{"compound": "α-cristobalite SiO2(101) surface with 4.9 single silanols/nm²", "system": "etch step (*O)SiF3 + CH3F(g) → *OCH3 + SiF4(g) (CH3F breaking the last Si-O back bond; once the site has reacted with 2 HF), cell area 1.63 nm²", "method": "RPBE//r2SCAN+rVV10", "remark": "r2SCAN+rVV10 missed its lab check on barriers; a higher saddle may lie on the way; the saddle covers only a later part of the step; the saddle covers only part of the step", "E_a,rev (from adsorbed products) [eV]": 3.35}
{"compound": "Si(111) terminated with one H per outermost Si atom", "system": "etch step (*Si)3SiH + Br2(g) → (*Si)2SiHBr + *SiBr (Br2 breaking the Si-Si back bond), 1.15 nm² supercell", "method": "HSE06-D3(BJ)//r2SCAN+rVV10 with a ωB97M-V cluster correction", "remark": "r2SCAN+rVV10 missed its lab check on barriers; a ligand bridges two atoms, which the equation doesn't show; a lower path may exist; other bonds change too", "transition-state energy relative to the final state, E_TS − E_FS [eV]": 0.93}
{"compound": "(2×1)-reconstructed Si0.5Ge0.5(100) surface with each dimer atom terminated by one chlorine atom", "system": "etch step (*Ge)SiCl3 → *GeCl + SiCl2(g) (SiCl2 leaving; once the site has reacted with 2 Cl2), at the Si that starts bonded to Cl at 2.07, Cl at 2.07, Cl at 2.08, Cl at 2.69 and Ge at 2.55 Å, whose 2.07 Å bond breaks, whose 2.55 Å bond breaks, 1.22 nm² cell", "method": "RPBE//r2SCAN+rVV10", "remark": "r2SCAN+rVV10 missed its lab check on barriers; includes the strain of a crowded layer; may include the relief of strain in an etched pit; one random arrangement of the alloy; other bonds change too", "E_a,rev (from adsorbed products) [eV]": 0.63}